DFT results

With HSE06, we obtain for the (112̄0) surface of SrMgPd₂ in R3̄m, No. 166 (9.0 Å film) a calculated band gap of 0.0 eV.

With GFN1-xTB (tight binding), we obtain for a Sn substitutional on Nb in Nb₃S₄ in P6₃/m, No. 176 (1 in 12) a density of states within about 0.4 eV of the Fermi level of 0.948 states/eV per atom.

With PBEsol+U, we obtain for a W substitutional on Ge in GeCu₂O₄ in Fddd, No. 70 (1 in 4) a net spin moment of the cell of 0.000 μB and a largest spin moment on one atom of 0.570 μB.

With SevenNet-0 (machine-learned potential), we obtain for a neutral Ag monovacancy in Mg₄RhPd₂Ag in R3̄m, No. 166 (32-atom cell, from the pure elements) a formation energy of 0.5 eV.

Calculations on the (110) surface of VIr₂Zn in P4/mmm, No. 123 (7.9 Å film) with r2SCAN+SOC yield a density of states within about 0.2 eV of the Fermi level of 0.753 states/eV per atom.

With r2SCAN+SOC, we obtain for the (100) surface of Y₅CS₅ in C2/m, No. 12 (11.5 Å film) a surface energy of 1.4 J/m².

With LDA, we obtain for Li substituting for Zn in Ni2ZnAl2 in P4/mbm (25% Li) a density of states within about 0.4 eV of the Fermi level of 0.307 states/eV per atom.

With PBEsol, we obtain for the (001) surface of MgZrSb in I4/mmm (22.1 Å film) a surface energy of 0.6 J/m².

Calculations on Pb substituting for In (next to 4 N) in In3AlN3P in P3m1 (1 in 12) with LDA (remark: doubtful: it includes the strain energy of another functional's geometry) yield a substitution energy of 2.2 eV.

Calculations on a Zn substitutional on Cu (site 2 of 4) in Ag₃Cu₄ in I4mm, No. 107 (25% Zn) with r²SCAN yield a density of states within about 0.4 eV of the Fermi level of 0.284 states/eV per atom.

Calculations on a neutral Sn monovacancy (site 2 of 3) in Pb₃CdSn₃Te₇ in P1, No. 1 (28-atom cell, from the pure elements) with PET-MAD-S 1.6 (machine-learned potential) yield a formation energy of 0.6 eV.

Calculations on a neutral Mg-on-Bi antisite in Mg4Bi3 in I-43d (28-atom cell) with r²SCAN yield a density of states within about 0.4 eV of the Fermi level of 0.301 states/eV per atom.